## hexagonal LuMgAl (P-62m)
DFT (r2SCAN) results
share of sunlight that a flat surface absorbs: 36 %
plasmonic quality −ε1/ε2 at 532 nm: 0.56
reflectance at 532 nm: 65 %
transmittance of daylight through a film 10 nm thick: 19 %

## tetragonal Ag2InAlTe4 (I-4), carriers: electrons
HSE06 with spin-orbit coupling where it matters results
electron effective mass: 0.13 electron masses